Simulation summary

N12 predicts that rock salt InTe (uniaxially strained by -1% along [111]) (remark: without LO-TO splitting) has a top optical phonon of 74 cm⁻¹.

DFT-PBEsol gives the scandium gold antimonide ScAu<sub>2</sub>Sb in I4/mmm, No. 139 (remark: without LO-TO splitting) a top optical phonon of 224 cm⁻¹.

r2SCAN+D3(BJ) gives Hf<sub>2</sub>Zr<sub>2</sub>S<sub>3</sub>Se<sub>5</sub> in P3m1, No. 156 (biaxially strained by +1.5% in the (0001) plane) (remark: without LO-TO splitting) a top optical phonon of 315 cm⁻¹.

DFT (r2SCAN) predicts that the Mg-Cd-Pd-Zn compound Mg<sub>2</sub>CdPd<sub>3</sub>Zn<sub>2</sub> in Immm, No. 71 (remark: without LO-TO splitting) has a top optical phonon of 267 cm⁻¹.

DFT (r2SCAN) gives the Cd-Cu compound Cd<sub>2</sub>Cu in I4/mmm, No. 139 (remark: without LO-TO splitting) a top optical phonon of 159 cm⁻¹.

GAM gives the cesium lithium iodide CsLiI<sub>2</sub> in P4/nmm, No. 129 (uniaxially strained by -3% along [001]) (remark: without LO-TO splitting) a top optical phonon of 332 cm⁻¹.

PET-OMat-S (machine-learned potential) predicts that La<sub>2</sub>Cr<sub>2</sub>O<sub>3</sub>Te<sub>2</sub> in I4/mmm, No. 139 (remark: not the ground state; without LO-TO splitting) has a top optical phonon of 419 cm⁻¹.

DFT-PBEsol gives the rubidium potassium gold arsenide RbKAuAs in Ama2, No. 40 (remark: without LO-TO splitting) a top optical phonon of 212 cm⁻¹.

SevenNet-0 (machine-learned potential) predicts that CsKAsF6 in P3m1 (remark: without LO-TO splitting) has a top optical phonon of 441 cm⁻¹.

DFT (r2SCAN) gives the Pt-Co-In compound Pt<sub>2</sub>CoIn in P4/mmm, No. 123 (remark: without LO-TO splitting) a top optical phonon of 194 cm⁻¹.

SevenNet-0 (machine-learned potential) predicts that Ti3O in R-3c (remark: without LO-TO splitting) has a top optical phonon of 248 cm⁻¹.

Stillinger-Weber (force field) gives HgZnSTe in I2<sub>1</sub>2<sub>1</sub>2<sub>1</sub>, No. 24 (remark: without LO-TO splitting) a top optical phonon of 418 cm⁻¹.